Computed values

Calculations on MgHg2ZnTe4 in Pmm2, #25 with AM05 yield a calculated smallest direct gap of 0.650 eV.
With r2SCAN+rVV10, we obtain for HfWSe2Te2 in P3m1 (at 1.5 GPa) a density of states within about 0.2 eV of the Fermi level of 0.265 states/eV per atom.